Relaxed structures from a DFT study of an adlayer of CH3O on Al-terminated Ni2Al3(10-11)

They can include metastable forms and reference structures, such as a clean host or a free molecule. Learned potentials proposed many of the starting structures, and made any amorphous part.

A slab (Al60C15H45Ni30O15), relaxed in rev-vdW-DF2 with the first 50 atoms held:
165
Lattice="11.7163 0 0 -5.5533 10.3166 0 0 0 25" pbc="T T F"
Al 5.361 1.13 6
Al 1.908 3.193 6
Al -1.546 5.256 6
Al 6.716 7.32 6
Al 3.262 9.383 6
Al 2.685 0.572 6.107
Al 8.154 1.882 6.054
Al -0.769 2.635 6.107
Al 4.7 3.946 6.054
Al 7.493 4.698 6.107
Al 1.246 6.009 6.054
Al 4.039 6.762 6.107
Al -2.208 8.072 6.054
Al 0.585 8.825 6.107
Al 6.055 10.136 6.054
Ni 9.837 0.777 7.418
Ni 6.383 2.841 7.418
Ni 2.929 4.904 7.418
Ni -0.524 6.967 7.418
Ni -3.978 9.031 7.418
Ni 7.162 0.221 7.528
Ni 3.708 2.284 7.528
Ni 0.254 4.348 7.528
Ni -3.2 6.411 7.528
Ni 5.063 8.474 7.528
Al 2.598 0.427 8.839
Al -0.856 2.49 8.839
Al 7.407 4.553 8.839
Al 3.953 6.617 8.839
Al 0.499 8.68 8.839
Al 5.391 1.179 8.892
Al 8.184 1.932 8.946
Al 1.937 3.243 8.892
Al 4.73 3.995 8.946
Al -1.517 5.306 8.892
Al 1.276 6.059 8.946
Al 6.746 7.369 8.892
Al -2.178 8.122 8.946
Al 3.292 9.433 8.892
Al 6.085 10.185 8.946
Ni 7.074 0.074 10.257
Ni 3.62 2.138 10.257
Ni 0.166 4.201 10.257
Ni -3.287 6.264 10.257
Ni 4.975 8.328 10.257
Ni 0.945 1.582 10.366
Ni 9.207 3.645 10.366
Ni 5.753 5.708 10.366
Ni 2.299 7.771 10.366
Ni -1.155 9.835 10.366
Al 4.628 3.906 11.515
Al 2.619 0.395 11.634
Al 5.432 1.297 11.578
Al 1.211 5.961 11.646
Al 6.827 7.506 11.579
Al 8.178 1.788 11.695
Al 1.987 3.296 11.707
Al 5.968 10.077 11.686
Al 7.433 4.611 11.762
Al -1.476 5.365 11.842
Al 3.995 6.701 11.816
Al -2.244 7.955 11.755
Al 3.309 9.505 11.751
Al -0.814 2.582 11.859
Al 0.551 8.75 11.855
Ni 0.993 1.428 13.016
Ni 5.564 5.396 13.13
Ni -1.28 9.701 13.069
Ni 6.487 2.813 13.152
Ni 2.232 7.604 13.217
Ni -3.97 9.147 13.182
Ni 9.078 3.584 13.27
Ni 2.886 4.954 13.256
Ni 9.97 0.857 13.356
Ni -0.558 7.323 13.692
Al 5.714 0.802 14.035
Al 4.474 3.429 14.072
Al 6.678 7.277 14.066
Al 3.666 9.137 14.346
Al 2.811 0.532 14.443
Al 1.702 3.157 14.352
Al 1.08 5.802 14.449
Al -2.002 5.719 14.532
Al 8.229 1.723 14.675
Al 7.112 4.399 14.744
Al 0.082 0.252 14.763
Al 4.082 6.221 14.901
O 5.13 7.868 15.084
Al -1.316 3.131 15.159
O 7.857 6.183 15.177
O 3.25 2.491 15.347
Al 1.236 8.176 15.401
O 6.893 0.634 15.491
O 0.45 3.285 15.742
Al -1.523 8.452 15.783
O -1.729 4.726 16.107
O 2.84 8.799 16.087
O -2.318 10.129 16.1
O 1.199 6.437 16.215
O 9.346 2.077 16.275
H 4.7 3.637 16.32
C 5.506 8.469 16.331
H 6.568 8.72 16.274
H 5.051 0.738 16.431
H 6.038 2.244 16.437
H 4.963 9.395 16.448
O 0.356 0.639 16.506
C 6.048 1.165 16.541
O 6.988 3.867 16.463
C 3.746 3.144 16.55
H 6.389 6.158 16.615
C 7.445 6.427 16.551
O 4.267 5.928 16.672
O 0.113 8.818 16.724
H 7.638 7.465 16.774
H 3.058 3.933 16.852
H 9.233 0.122 17.002
C 0.754 3.126 17.133
H 8.032 5.808 17.21
H 5.305 7.819 17.17
H 1.565 2.417 17.251
O -2.213 7.82 17.32
C 3.027 9.603 17.252
C 2.97 0.215 17.435
H 2.436 1.157 17.427
H 3.907 2.422 17.353
C -1.421 5.156 17.432
H -0.921 6.122 17.391
H 6.43 0.892 17.532
C 1.628 6.221 17.541
H 1.037 4.081 17.568
H 2.305 5.37 17.598
H 2.084 10.018 17.591
C 9.068 2.349 17.651
H -0.108 2.72 17.659
C 0.098 0.292 17.827
H 8.804 3.391 17.797
C 6.569 3.939 17.791
H 5.521 4.237 17.882
H 2.173 7.096 17.899
H -3.2 9.797 17.943
H 3.906 0.34 18.001
H 8.238 1.726 17.999
H -0.814 4.427 17.961
H -2.339 5.27 18.02
C 4.425 6.173 18.032
H 10.751 0.367 18.099
H 3.473 9.013 18.07
H -5.138 9.579 18.088
H 0.777 6.052 18.217
C 0.191 8.721 18.152
H 9.943 2.109 18.272
H 6.658 2.962 18.296
H 5.488 6.257 18.332
H 7.158 4.653 18.402
H 3.935 7.1 18.379
H 0.645 0.951 18.53
H -0.296 7.816 18.515
H 1.226 8.702 18.497
C -2.606 7.72 18.637
H -0.302 9.586 18.618
H 4.002 5.352 18.653
H -3.705 7.562 18.742
H -2.123 6.866 19.161
H -2.363 8.616 19.244

A slab (Al60C15H45Ni30O15), relaxed in rev-vdW-DF2 with the first 50 atoms held:
165
Lattice="11.7163 0 0 -5.5533 10.3166 0 0 0 25" pbc="T T F"
Al 5.361 1.13 6
Al 1.908 3.193 6
Al -1.546 5.256 6
Al 6.716 7.32 6
Al 3.262 9.383 6
Al 2.685 0.572 6.107
Al 8.154 1.882 6.054
Al -0.769 2.635 6.107
Al 4.7 3.946 6.054
Al 7.493 4.698 6.107
Al 1.246 6.009 6.054
Al 4.039 6.762 6.107
Al -2.208 8.072 6.054
Al 0.585 8.825 6.107
Al 6.055 10.136 6.054
Ni 9.837 0.777 7.418
Ni 6.383 2.841 7.418
Ni 2.929 4.904 7.418
Ni -0.524 6.967 7.418
Ni -3.978 9.031 7.418
Ni 7.162 0.221 7.528
Ni 3.708 2.284 7.528
Ni 0.254 4.348 7.528
Ni -3.2 6.411 7.528
Ni 5.063 8.474 7.528
Al 2.598 0.427 8.839
Al -0.856 2.49 8.839
Al 7.407 4.553 8.839
Al 3.953 6.617 8.839
Al 0.499 8.68 8.839
Al 5.391 1.179 8.892
Al 8.184 1.932 8.946
Al 1.937 3.243 8.892
Al 4.73 3.995 8.946
Al -1.517 5.306 8.892
Al 1.276 6.059 8.946
Al 6.746 7.369 8.892
Al -2.178 8.122 8.946
Al 3.292 9.433 8.892
Al 6.085 10.185 8.946
Ni 7.074 0.074 10.257
Ni 3.62 2.138 10.257
Ni 0.166 4.201 10.257
Ni -3.287 6.264 10.257
Ni 4.975 8.328 10.257
Ni 0.945 1.582 10.366
Ni 9.207 3.645 10.366
Ni 5.753 5.708 10.366
Ni 2.299 7.771 10.366
Ni -1.155 9.835 10.366
Al 4.602 3.948 11.501
Al 8.156 1.796 11.65
Al 1.22 5.886 11.649
Al 6.814 7.522 11.579
Al 0.444 8.623 11.641
Al 2.641 0.369 11.693
Al 5.418 1.223 11.73
Al 7.516 4.702 11.748
Al 5.906 10.091 11.692
Al 1.978 3.256 11.761
Al -1.46 5.372 11.837
Al 3.973 6.717 11.842
Al -0.798 2.559 11.915
Al -2.236 8.021 11.873
Al 3.249 9.49 11.883
Ni 6.416 2.981 12.875
Ni 0.978 1.355 13
Ni 2.108 7.638 13.014
Ni 5.64 5.504 13.104
Ni 9.097 3.524 13.236
Ni -3.974 9.137 13.204
Ni 2.984 4.897 13.339
Ni -0.487 7.17 13.442
Ni 9.767 0.893 13.56
Al 4.382 3.106 13.936
Al -0.334 9.846 13.904
Al 6.996 7.198 14.096
Al 7.746 1.769 14.439
Al 1.623 3.078 14.408
Al 1.249 5.911 14.417
Al 7.199 4.428 14.536
Al -1.84 5.536 14.555
Al 3.066 9.059 14.62
Al 6.077 10.267 14.567
Al 2.55 0.239 14.924
O 6.458 0.542 14.97
Al 4.351 6.07 14.977
Ni -1.798 8.555 15.096
O 3.248 2.171 15.298
O 8.015 6 15.267
Al -1.424 2.71 15.477
O 4.234 7.86 15.507
O 0.455 3.008 15.855
O 7.252 3.186 15.878
O 1.01 0.261 16.086
O -1.667 4.526 16.131
Al 0.264 7.931 16.065
O 0.96 6.225 16.229
H 6.135 8.276 16.201
O 1.941 8.812 16.232
C 6.155 0.776 16.35
H 5.525 1.649 16.438
H 4.706 3.211 16.419
C 5.087 8.369 16.521
C 3.722 2.747 16.573
O 4.917 5.468 16.584
C 7.814 6.497 16.626
H -3.507 7.52 16.633
H 4.874 9.437 16.669
H 6.744 6.468 16.839
H 0.066 10.248 16.778
H 7.081 0.949 16.901
O 9.784 1.762 16.931
H 3.052 3.552 16.863
H 2.588 5.167 16.888
C 0.844 2.849 17.23
C 1.962 6.002 17.21
H 3.747 1.949 17.328
H 1.61 2.084 17.322
C 7.259 3.44 17.284
H 8.352 5.888 17.341
H 2.603 6.88 17.294
H 3.119 10.115 17.329
C -1.323 5.054 17.421
H -1.377 6.148 17.404
H 6.696 4.349 17.479
H 4.967 7.849 17.481
C 2.451 9.263 17.498
C -4.635 10.197 17.461
H 8.283 3.557 17.64
H 1.236 3.784 17.639
Al -1.831 9 17.576
H -4.534 9.111 17.59
H -0.315 4.767 17.716
H -0.015 2.539 17.821
H 6.785 2.618 17.839
H -0.047 0.207 17.863
O -0.18 8.173 17.901
H 1.718 0.353 18.045
C 4.788 5.478 17.975
H 3.015 8.472 18.018
H -2.027 4.692 18.188
H 1.509 5.779 18.187
H 1.633 9.573 18.158
C 9.654 1.768 18.33
O 3.875 0.271 18.377
H 4.517 4.476 18.369
H 4.031 6.187 18.356
H 5.741 5.763 18.47
H 8.614 1.558 18.642
O -2.771 8.017 18.724
H 10.279 0.982 18.8
H 9.939 2.723 18.812
C 0.122 7.692 19.216
H 5.756 0.422 19.291
C 4.69 0.707 19.426
H -0.262 6.668 19.353
H 1.208 7.702 19.392
H 4.662 1.814 19.501
H 7.21 8.117 19.863
C -3.434 8.407 19.891
H -0.364 8.334 19.964
H -3.394 9.501 20.067
H 4.367 0.307 20.409
H -2.993 7.914 20.781

A slab (Al60C15H45Ni30O15), relaxed in rev-vdW-DF2 with the first 50 atoms held:
165
Lattice="11.7163 0 0 -5.5533 10.3166 0 0 0 25" pbc="T T F"
Al 5.361 1.13 6
Al 1.908 3.193 6
Al -1.546 5.256 6
Al 6.716 7.32 6
Al 3.262 9.383 6
Al 2.685 0.572 6.107
Al 8.154 1.882 6.054
Al -0.769 2.635 6.107
Al 4.7 3.946 6.054
Al 7.493 4.698 6.107
Al 1.246 6.009 6.054
Al 4.039 6.762 6.107
Al -2.208 8.072 6.054
Al 0.585 8.825 6.107
Al 6.055 10.136 6.054
Ni 9.837 0.777 7.418
Ni 6.383 2.841 7.418
Ni 2.929 4.904 7.418
Ni -0.524 6.967 7.418
Ni -3.978 9.031 7.418
Ni 7.162 0.221 7.528
Ni 3.708 2.284 7.528
Ni 0.254 4.348 7.528
Ni -3.2 6.411 7.528
Ni 5.063 8.474 7.528
Al 2.598 0.427 8.839
Al -0.856 2.49 8.839
Al 7.407 4.553 8.839
Al 3.953 6.617 8.839
Al 0.499 8.68 8.839
Al 5.391 1.179 8.892
Al 8.184 1.932 8.946
Al 1.937 3.243 8.892
Al 4.73 3.995 8.946
Al -1.517 5.306 8.892
Al 1.276 6.059 8.946
Al 6.746 7.369 8.892
Al -2.178 8.122 8.946
Al 3.292 9.433 8.892
Al 6.085 10.185 8.946
Ni 7.074 0.074 10.257
Ni 3.62 2.138 10.257
Ni 0.166 4.201 10.257
Ni -3.287 6.264 10.257
Ni 4.975 8.328 10.257
Ni 0.945 1.582 10.366
Ni 9.207 3.645 10.366
Ni 5.753 5.708 10.366
Ni 2.299 7.771 10.366
Ni -1.155 9.835 10.366
Al 2.586 0.383 11.638
Al 5.436 1.306 11.575
Al 4.597 3.899 11.577
Al 6.849 7.492 11.585
Al 8.162 1.777 11.686
Al 1.962 3.276 11.747
Al 7.428 4.604 11.727
Al -1.468 5.353 11.731
Al 1.192 5.979 11.67
Al 5.955 10.086 11.694
Al -0.807 2.563 11.818
Al 3.983 6.697 11.786
Al -2.226 7.96 11.77
Al 0.58 8.769 11.844
Al 3.322 9.493 11.778
Ni 0.933 1.446 13.113
Ni 6.458 2.887 13.122
Ni 9.123 3.518 13.136
Ni 5.565 5.488 13.137
Ni -1.26 9.704 13.089
Ni 2.857 4.939 13.21
Ni -4.044 9.157 13.215
Ni 2.279 7.596 13.257
Ni 9.975 0.892 13.403
Ni -0.433 7.363 13.608
Al 6.296 7.526 14.041
Al 5.638 0.923 14.065
Al 2.763 0.547 14.335
Al 4.566 3.627 14.266
Al -1.74 5.592 14.298
Al 3.604 9.239 14.426
Al 1.815 3.157 14.502
Al 1.066 5.788 14.541
Al 7.231 4.477 14.634
Al 8.202 1.84 14.679
Al 3.9 6.33 14.809
Al -0.011 0.138 14.901
Al -1.11 2.867 15.001
O 8.33 5.915 14.996
O 4.979 7.924 15.37
Al 1.203 8.211 15.395
O 6.823 0.866 15.51
O 3.438 2.792 15.532
Al -1.488 8.635 15.61
O -1.045 4.641 15.762
H 6.573 6.375 15.832
H -3.935 7.743 15.766
O 0.59 2.702 15.877
C 7.63 6.667 15.945
O 3.275 0.006 16.023
O 2.729 8.96 16.058
O 9.236 2.319 16.221
O 1.325 6.548 16.289
H 5.975 2.515 16.419
O 6.912 4.112 16.372
H 4.995 0.997 16.481
O 4.058 5.661 16.46
C 5.992 1.436 16.55
O 0.075 9.006 16.621
O 11.351 0.32 16.701
C 5.422 8 16.748
H 6.36 8.548 16.767
C 3.599 3.049 16.943
H 8.986 4.613 16.939
H 1.805 1.012 17.016
C -1.726 5.031 16.962
H -1.787 6.118 16.975
H 7.885 6.422 16.972
H 4.541 3.562 17.119
H 5.563 6.997 17.134
O -2.163 7.929 17.137
H 3.878 10.273 17.074
C 2.436 0.138 17.155
H -3.747 9.574 17.24
C 2.95 9.727 17.23
C 0.556 3.059 17.26
H 2.805 3.71 17.282
H 7.699 0.117 17.383
H 0.744 4.126 17.371
H 4.686 8.508 17.351
H 6.395 1.204 17.541
H 3.57 2.11 17.503
C 9.001 2.289 17.632
C 0.832 6.521 17.623
H -0.231 6.76 17.65
H -0.418 2.807 17.682
C 6.726 4.449 17.707
H 7.933 2.185 17.83
H 1.313 2.508 17.824
H 6.106 5.346 17.828
C 3.689 5.984 17.765
H 3.259 6.99 17.849
H -1.187 4.688 17.852
C -0.025 9.263 18.028
C 11.523 0.126 18.074
H 3.022 0.234 18.083
H 9.533 1.462 18.103
H 9.328 3.206 18.125
H 0.995 5.547 18.097
H 3.018 9.069 18.116
H 2.952 5.276 18.177
H 1.376 7.254 18.231
H -0.68 10.124 18.203
H 6.216 3.629 18.258
H 7.672 4.637 18.252
H 6.498 9.51 18.349
H -3.811 7.712 18.402
C -2.699 7.772 18.398
H 4.55 5.948 18.464
H 0.955 9.483 18.459
H 10.553 0.057 18.603
H 0.363 0.944 18.561
H -0.442 8.411 18.565
H -2.342 6.832 18.878
H -2.438 8.597 19.093

A slab (Al60C16H48Ni30O16), relaxed in rev-vdW-DF2 with the first 50 atoms held:
170
Lattice="11.7163 0 0 -5.5533 10.3166 0 0 0 25" pbc="T T F"
Al 5.361 1.13 6
Al 1.908 3.193 6
Al -1.546 5.256 6
Al 6.716 7.32 6
Al 3.262 9.383 6
Al 2.685 0.572 6.107
Al 8.154 1.882 6.054
Al -0.769 2.635 6.107
Al 4.7 3.946 6.054
Al 7.493 4.698 6.107
Al 1.246 6.009 6.054
Al 4.039 6.762 6.107
Al -2.208 8.072 6.054
Al 0.585 8.825 6.107
Al 6.055 10.136 6.054
Ni 9.837 0.777 7.418
Ni 6.383 2.841 7.418
Ni 2.929 4.904 7.418
Ni -0.524 6.967 7.418
Ni -3.978 9.031 7.418
Ni 7.162 0.221 7.528
Ni 3.708 2.284 7.528
Ni 0.254 4.348 7.528
Ni -3.2 6.411 7.528
Ni 5.063 8.474 7.528
Al 2.598 0.427 8.839
Al -0.856 2.49 8.839
Al 7.407 4.553 8.839
Al 3.953 6.617 8.839
Al 0.499 8.68 8.839
Al 5.391 1.179 8.892
Al 8.184 1.932 8.946
Al 1.937 3.243 8.892
Al 4.73 3.995 8.946
Al -1.517 5.306 8.892
Al 1.276 6.059 8.946
Al 6.746 7.369 8.892
Al -2.178 8.122 8.946
Al 3.292 9.433 8.892
Al 6.085 10.185 8.946
Ni 7.074 0.074 10.257
Ni 3.62 2.138 10.257
Ni 0.166 4.201 10.257
Ni -3.287 6.264 10.257
Ni 4.975 8.328 10.257
Ni 0.945 1.582 10.366
Ni 9.207 3.645 10.366
Ni 5.753 5.708 10.366
Ni 2.299 7.771 10.366
Ni -1.155 9.835 10.366
Al -0.939 2.349 11.526
Al 1.98 3.351 11.648
Al 5.455 1.254 11.664
Al 8.101 1.833 11.678
Al 4.646 3.885 11.685
Al 1.131 5.943 11.671
Al 3.94 6.649 11.656
Al -2.207 7.914 11.709
Al 0.491 8.714 11.74
Al 6.117 9.956 11.712
Al 2.699 0.55 11.817
Al 7.4 4.61 11.779
Al -1.51 5.285 11.829
Al 6.83 7.428 11.774
Al 3.337 9.484 11.772
Ni 0.826 1.506 12.954
Ni 5.645 5.669 13.138
Ni 2.139 7.668 13.145
Ni -1.249 9.613 13.149
Ni 2.925 5.048 13.161
Ni 10.014 0.716 13.271
Ni -0.467 6.93 13.287
Ni -3.702 9.151 13.287
Ni 6.368 2.937 13.359
Ni 8.882 3.707 13.48
Al -0.846 2.734 14.07
Al 5.192 1.119 14.225
Al 1.928 3.133 14.21
Al 8.093 1.689 14.37
Al 3.961 6.78 14.37
Al 6.892 7.37 14.446
Al 4.549 3.946 14.546
Al 3.235 9.394 14.511
Al -1.716 5.444 14.62
Al 0.36 8.648 14.622
Al 1.242 5.857 14.744
Al -5.307 10.259 14.698
O 0.308 3.946 15.024
Al 7.234 4.354 15.27
O 3.147 3.17 15.598
Al -2.602 9.955 15.631
O 8.081 0.403 15.749
O 7.66 6.159 15.706
O 3.741 8.063 15.748
O 6.237 8.627 15.692
O 4.421 0.824 15.861
O 5.516 4.362 16.099
O 1.332 0.593 16.222
H 0.798 2.418 16.289
H -0.915 2.846 16.315
C 0.113 3.254 16.277
O 0.501 8.811 16.343
H 5.258 6.374 16.442
O 1.761 5.636 16.483
H 9.927 0.849 16.614
O -1.577 5.263 16.582
H 3.808 5.371 16.674
H -0.032 6.65 16.703
H -1.642 7.369 16.678
C 8.851 0.917 16.845
H 5.432 2.363 16.764
C 4.898 5.413 16.824
H 6.218 0.784 16.882
C 5.259 1.301 16.925
H 2.11 7.759 16.934
H 8.609 1.972 16.991
C 3.067 2.989 17.008
H -3.816 7.707 17.022
C 3.162 7.96 17.048
H 0.253 3.918 17.115
C -1.048 6.535 17.058
C 7.724 6.639 17.067
C 5.863 8.707 17.067
H 3.037 1.929 17.249
O -2.462 9.178 17.215
H 5.136 9.507 17.202
O 7.869 3.852 17.275
H 2.179 3.481 17.392
H 5.427 7.784 17.434
H 3.936 3.428 17.5
C 0.942 0.839 17.6
H -3.161 6.233 17.618
H 6.828 6.383 17.631
H 3.635 7.161 17.626
H 3.311 8.892 17.598
H -0.147 0.899 17.683
H 6.734 8.915 17.68
C 0.478 9.012 17.714
H 8.631 0.369 17.771
H 4.787 1.145 17.904
H 5.123 5.348 17.904
C 1.66 5.629 17.88
H 1.324 1.794 17.969
Al -2.258 4.316 18
H -0.419 9.541 18.024
H 5.991 3.546 18.145
H 1.349 9.595 18.067
H -1.072 6.545 18.154
H 1.315 0.071 18.272
H 0.869 4.96 18.275
H 2.607 5.291 18.341
H 1.448 6.616 18.316
H 0.492 8.062 18.275
C 7.046 3.393 18.375
O -1.367 2.922 18.548
H 7.213 2.319 18.562
C -2.523 9.022 18.595
H -3.504 8.632 18.943
H -1.779 8.293 18.961
H -2.338 9.97 19.141
H 7.295 3.959 19.288
O -2.529 5.298 19.419
H 9.847 1.236 19.651
C 10.232 2.266 19.787
H -0.495 2.185 20.276
H 9.553 2.784 20.49
H -0.756 4.902 20.479
C -1.653 5.553 20.488
H -1.298 6.604 20.469
H -2.169 5.399 21.453

A slab (Al60C16H48Ni30O16), relaxed in rev-vdW-DF2 with the first 50 atoms held:
170
Lattice="11.7163 0 0 -5.5533 10.3166 0 0 0 25" pbc="T T F"
Al 5.361 1.13 6
Al 1.908 3.193 6
Al -1.546 5.256 6
Al 6.716 7.32 6
Al 3.262 9.383 6
Al 2.685 0.572 6.107
Al 8.154 1.882 6.054
Al -0.769 2.635 6.107
Al 4.7 3.946 6.054
Al 7.493 4.698 6.107
Al 1.246 6.009 6.054
Al 4.039 6.762 6.107
Al -2.208 8.072 6.054
Al 0.585 8.825 6.107
Al 6.055 10.136 6.054
Ni 9.837 0.777 7.418
Ni 6.383 2.841 7.418
Ni 2.929 4.904 7.418
Ni -0.524 6.967 7.418
Ni -3.978 9.031 7.418
Ni 7.162 0.221 7.528
Ni 3.708 2.284 7.528
Ni 0.254 4.348 7.528
Ni -3.2 6.411 7.528
Ni 5.063 8.474 7.528
Al 2.598 0.427 8.839
Al -0.856 2.49 8.839
Al 7.407 4.553 8.839
Al 3.953 6.617 8.839
Al 0.499 8.68 8.839
Al 5.391 1.179 8.892
Al 8.184 1.932 8.946
Al 1.937 3.243 8.892
Al 4.73 3.995 8.946
Al -1.517 5.306 8.892
Al 1.276 6.059 8.946
Al 6.746 7.369 8.892
Al -2.178 8.122 8.946
Al 3.292 9.433 8.892
Al 6.085 10.185 8.946
Ni 7.074 0.074 10.257
Ni 3.62 2.138 10.257
Ni 0.166 4.201 10.257
Ni -3.287 6.264 10.257
Ni 4.975 8.328 10.257
Ni 0.945 1.582 10.366
Ni 9.207 3.645 10.366
Ni 5.753 5.708 10.366
Ni 2.299 7.771 10.366
Ni -1.155 9.835 10.366
Al 5.496 1.308 11.563
Al -2.243 7.978 11.648
Al 8.129 1.787 11.717
Al -0.844 2.538 11.73
Al 4.638 3.873 11.725
Al 1.175 5.863 11.69
Al 3.898 6.596 11.66
Al 6.823 7.461 11.705
Al 0.525 8.693 11.662
Al 3.342 9.485 11.667
Al 6.072 10.054 11.679
Al 2.717 0.552 11.834
Al 1.971 3.29 11.784
Al 7.407 4.593 11.76
Al -1.536 5.303 11.855
Ni 9.944 0.777 13.085
Ni 5.652 5.715 13.079
Ni 2.103 7.618 13.112
Ni -1.131 9.56 13.069
Ni 0.861 1.5 13.152
Ni -0.429 6.968 13.17
Ni 6.376 3.004 13.319
Ni 9.009 3.461 13.254
Ni 3.037 4.871 13.406
Ni -3.863 9.364 13.363
Al 5.149 1.19 14.034
Al 3.952 6.772 14.34
Al 6.54 7.72 14.315
Al 3.224 9.385 14.271
Al -2.279 7.937 14.448
Al -0.916 2.496 14.511
Al 1.86 3.166 14.515
Al -1.524 5.251 14.62
Al 0.495 8.723 14.646
Al 7.467 4.936 14.667
Al 5.898 10.278 14.726
Al 1.361 5.926 14.771
Al 4.818 3.902 14.958
Al 7.671 2.179 15.073
O 7.84 6.788 15.244
O 7.918 0.344 15.309
O -0.151 4.12 15.288
Al 2.279 0.483 15.404
O 3.963 1.17 15.38
O 3.718 8.066 15.651
O -1.378 6.824 15.798
O 6.133 4.896 15.921
O 8.842 4.521 15.971
O 6.137 8.9 15.959
O -0.691 1.36 16.065
O 1.782 2.232 16.115
H 5.492 6.844 16.147
H 5.807 0.844 16.251
O 0.734 8.781 16.419
H 3.982 10.03 16.415
C 8.646 0.319 16.546
C 4.744 0.75 16.497
H 4.302 5.581 16.512
O 1.626 5.701 16.534
O 4.254 3.449 16.592
C 5.37 5.851 16.585
C -0.347 4.086 16.718
C -3.761 7.09 16.657
H -1.049 10.029 16.697
H 8.975 1.322 16.785
O 7.15 2.397 16.801
H -3.475 8.141 16.757
H -1.191 3.443 16.909
H 2.202 7.692 16.925
C 3.264 7.829 16.984
O -3.228 10.029 17.028
H -0.554 5.082 17.082
H -3.041 6.436 17.08
H 0.542 3.71 17.184
H 7.028 6.91 17.167
C -1.103 7.133 17.169
H -0.036 7.091 17.311
H 2.473 10.253 17.342
H 4.556 1.381 17.359
C 8.66 4.408 17.39
H 3.73 6.947 17.41
H -1.48 8.135 17.373
C 5.894 8.8 17.368
C -0.557 1.297 17.483
C 2.141 2.526 17.473
H 2.376 3.578 17.569
H 7.614 4.595 17.645
H 3.498 8.657 17.647
H 0.335 0.728 17.736
H 8.926 3.401 17.717
H 5.609 5.89 17.66
H 5.589 7.804 17.673
H 5.096 9.458 17.682
H 3 1.945 17.781
C 0.709 9.187 17.755
C 4.677 3.65 17.894
C 1.676 5.758 17.928
H -1.573 6.461 17.898
H 6.796 9.065 17.914
H 0.746 10.269 17.876
H 10.29 0.817 17.958
H -0.494 2.276 17.953
H 5.731 3.933 17.961
H -2.416 5.082 17.967
C 7.2 2.135 18.166
H 1.329 2.27 18.157
H 2.675 5.484 18.305
H 1.458 6.755 18.346
H 1.563 8.778 18.324
H -0.187 8.861 18.308
H 4.092 4.431 18.424
H 0.962 5.072 18.416
C -2.955 9.968 18.391
H 6.327 1.554 18.508
H 8.102 1.58 18.497
H 4.558 2.742 18.52
H 3.597 0.047 18.661
H 7.184 3.055 18.779
H -2.987 8.918 18.754
H 1.862 0.214 19.001
